Within GGA-PBEsol, F at the Σ5 (210)[001] symmetric tilt grain boundary in fcc Ir (1.21 solute atoms per nm²) (remark: the same calculation in r2SCAN missed its lab check) is found to have a segregation energy from its most stable site in bulk Ir (negative if bound) (most stable site) of -1.43 eV.